Calculated properties

[PBEsol+D3(BJ)] (001) rock-salt KBr surface, 13.1 Å thick: VBM depth below vacuum = 5.75 eV [experiment: KBr (Fm-3m): ionisation energy = 8.37 eV (photoelectric threshold)]
[HSE06+D3] Hf2SSe3 in Pmn21, no. 31, two-dimensional (2D) nanosheet, 3-layer slab (remark: doubtful): VBM depth below vacuum = 6.07 eV